Calculated properties

Task: estimate the r2SCAN result for a (001) surface slab of CrAl$_{12}$ (about 8 Å thick, with Si for the outermost Al).
Answer: electronic density of states near the Fermi level (within about 0.2 eV) 0.517 states/eV per atom

Task: estimate the r2SCAN result for the (100) surface of MgMnSi (space group P4/nmm) (9.5 Å film).
Answer: electronic density of states near the Fermi level (within about 0.2 eV) 0.479 states/eV per atom, spin polarisation of the electronic states near the Fermi level -10.09 % and maximum local spin moment 3.694 μ_B

Task: estimate the PBEsol result for AgSn$_2$Sb(11-20) surface (space group R-3m) (6.3 Å film) (remark: doubtful).
Answer: electronic density of states near the Fermi level (within about 0.2 eV) 0.553 states/eV per atom

Q: What does r2SCAN+SOC give for LaSnSe(100) surface (space group I4/mmm) (6.3 Å film)?
A: The electronic density of states near the Fermi level (within about 0.2 eV) is 0.527 states/eV per atom.

Q: What does r2SCAN give for the (11-20) surface of LaSc2NO2 (space group P-3m1) (6.4 Å film)?
A: The electronic density of states near the Fermi level (within about 0.2 eV) is 0.352 states/eV per atom.

Task: estimate the r2SCAN+rVV10 result for Fe$_4$Pd$_4$Ni(001) surface (space group I4/mmm) (7.2 Å film).
Answer: electronic density of states near the Fermi level (within about 0.2 eV) 0.825 states/eV per atom and maximum local spin moment 3.231 μ_B

Q: What does HSE12s give for FePt$_2$(001) surface (space group I4/mmm) (5.7 Å film)?
A: The electronic density of states near the Fermi level (within about 0.2 eV) is 0.373 states/eV per atom, the spin polarisation of the electronic states near the Fermi level is -21.81 % and the maximum local spin moment is 3.691 μ_B.

Task: estimate the HSE06 result for Pt$_5$PdCu$_4$(110) surface (space group P4/mmm) (5.8 Å film) (remark: doubtful).
Answer: electronic density of states near the Fermi level (within about 0.2 eV) 0.576 states/eV per atom

Q: What does WC give for MoRh$_4$ (space group I4/m)?
A: The electronic density of states near the Fermi level (within about 0.2 eV) is 1.176 states/eV per atom.

Task: estimate the HSE06 result for cobalt digermanide(101) surface (space group I4/mcm) (7.5 Å film).
Answer: electronic density of states near the Fermi level (within about 0.2 eV) 0.410 states/eV per atom

Task: estimate the SG4 result for Ca$_5$Pd$_4$Ag (space group P4/mmm).
Answer: electronic density of states near the Fermi level (within about 0.2 eV) 0.348 states/eV per atom

Q: What does r2SCAN give for CaNi$_4$Si$_2$(101) surface (space group I4/mcm) (5.1 Å film) (remark: doubtful: the cells may differ in a second way, such as a distortion that only some of them made, so their differences needn't come from the stated change)?
A: The electronic density of states near the Fermi level (within about 0.2 eV) is 0.600 states/eV per atom.

Q: What does PBEsol give for a (010) surface slab of Pd$_6$AuZn$_2$ (about 11 Å thick ({001} on the underlying tetragonal axes), with Ni for the outermost Pd)?
A: The electronic density of states near the Fermi level (within about 0.2 eV) is 1.219 states/eV per atom, the spin polarisation of the electronic states near the Fermi level is -54.12 % and the maximum local spin moment is 0.465 μ_B.

Task: estimate the LDA result for NbRh(100) surface (space group Pmma) (20.4 Å film).
Answer: electronic density of states near the Fermi level (within about 0.2 eV) 0.793 states/eV per atom

Task: estimate the r2SCAN+SOC result for Ta$_2$Mo$_2$C$_3$(001) surface (space group C2/m) (5.2 Å film).
Answer: electronic density of states near the Fermi level (within about 0.2 eV) 0.489 states/eV per atom

Task: estimate the SG4 result for Zr$_2$V$_3$Ru(10-10) surface (space group P6$_3$/mmc) (9.0 Å film).
Answer: electronic density of states near the Fermi level (within about 0.2 eV) 1.329 states/eV per atom

Q: What does HSE06 give for TiCuB(001) surface (space group Cmcm) (7.5 Å film)?
A: The electronic density of states near the Fermi level (within about 0.2 eV) is 0.401 states/eV per atom.

Q: What does PBEsol give for Ta$_5$VMo$_4$(110) surface (space group P4/mmm) (4.5 Å film) (remark: doubtful)?
A: The electronic density of states near the Fermi level (within about 0.2 eV) is 1.330 states/eV per atom.

Task: estimate the r2SCAN result for MgSc$_2$In(110) surface (space group Pmmm) (10.3 Å film).
Answer: electronic density of states near the Fermi level (within about 0.2 eV) 1.205 states/eV per atom

Q: What does AM05 give for the (10-11) surface of Fe2Sb3 (space group R-3c) (10.4 Å film)?
A: The electronic density of states near the Fermi level (within about 0.2 eV) is 0.837 states/eV per atom, the spin polarisation of the electronic states near the Fermi level is -21.14 % and the maximum local spin moment is 2.363 μ_B.

Task: estimate the BLYP result for V2Pt3Zn (space group P4/mmm).
Answer: electronic density of states near the Fermi level (within about 0.2 eV) 0.623 states/eV per atom

Task: estimate the optB88-vdW result for the (101) surface of Zr2Sn (space group I4/mcm) (10.9 Å film).
Answer: electronic density of states near the Fermi level (within about 0.2 eV) 0.858 states/eV per atom

Q: What does HSE12s give for Sc$_5$SiS$_4$(110) surface (space group I4/m) (11.6 Å film)?
A: The electronic density of states near the Fermi level (within about 0.2 eV) is 0.437 states/eV per atom.

Task: estimate the PBEsol result for D019 Fe$_3$Ge(10-11) surface (9.0 Å film).
Answer: electronic density of states near the Fermi level (within about 0.2 eV) 0.898 states/eV per atom, spin polarisation of the electronic states near the Fermi level -24.34 % and maximum local spin moment 2.437 μ_B